{"compound": "ClFNa6O8S2", "space_group": "Fm-3m, #225", "system": "Cl_S^×, 36-atom host supercell, chemical potentials taken from the elemental phases", "method": "PBE+D3", "remark": "doubtful: it includes the strain energy of another functional's geometry", "energy of formation [eV]": 9.26}
{"compound": "Nb2O8TaV", "space_group": "Cmm2, #35", "system": "Va_O^× (site 2 of 4), 24-atom host supercell, chemical potentials taken from the elemental phases", "method": "r²SCAN", "energy of formation [eV]": 6.76}
{"compound": "zinc-blende boron phosphide", "space_group": "F-43m, #216", "system": "P_B^×, 32-atom supercell, B-rich conditions", "method": "GGA-PBEsol", "energy of formation [eV]": 4.33}
{"compound": "C2SiSn", "space_group": "P3m1, #156", "system": "Va_Sn^× (site 2 of 3), 36-atom host supercell, chemical potentials taken from the elemental phases", "method": "PET-OMat-S (machine-learned potential)", "energy of formation [eV]": 5.57}
{"compound": "lanthanum yttrium oxide", "space_group": "P3m1, #156", "system": "Va_O^× (3-fold site), 30-atom host supercell, chemical potentials taken from the elemental phases", "method": "GGA-PBE", "remark": "doubtful: it includes the strain energy of another functional's geometry", "energy of formation [eV]": 6.48}
{"compound": "CHf5N4", "space_group": "R-3m, #166", "system": "B_i^×, 30-atom host supercell, chemical potentials taken from the elemental phases", "method": "PET-OMAD-S (machine-learned potential)", "energy of formation [eV]": 4.38}
{"compound": "AsIn5P4", "space_group": "Cm, #8", "system": "Va_In^× (site 4 of 5), 30-atom host supercell, chemical potentials taken from the elemental phases", "method": "GGA-PBEsol", "energy of formation [eV]": 4.21}
{"compound": "N2NbZr", "space_group": "P-6m2, #187", "system": "Va_Nb^×, 36-atom host supercell, chemical potentials taken from the elemental phases", "method": "PET-MAD-S 1.6 (machine-learned potential)", "energy of formation [eV]": 3.26}